First-principles data

| Formula | Space group | Theory | Result |
|---|---|---|---|
| FeCrO$_{3}$ | R3c | r2SCAN+U | heat of formation -2.03 eV per atom |
| Sr4Fe3HfO12 | R-3 | r2SCAN+U | heat of formation -2.59 eV per atom |
| NaCaCrO$_{3}$ | Fddd | r2SCAN+U | computed E$_{g}$^dir 3.00 eV |
| Rh$_{2}$TiRuTe$_{6}$ | P$\bar{3}$1c | the learned potential PET-MAD, at its own relaxed structure and not DFT's | volume after relaxation with a machine learning potential 23.81 Å³/atom; MLIP formation energy (MLIP-relaxed structures) -0.535 eV per atom; machine-learned force field energy above the hull of competing phases at MLFF-optimised geometries 18 meV per atom |
| NpCuPO | P4/nmm | PBE | heat of formation -1.53 eV per atom |
| YSCl | Pmmn | r2SCAN+rVV10 | net magnetization 0.00 μ_B/atom |
| CaBe$_{2}$F$_{6}$ | P2 | DD-RSH-CAM | computed band gap 14.72 eV |
| Sr2ZnTeO6 | R-3m | r²SCAN | average volume per atom 13.2 Å³/atom |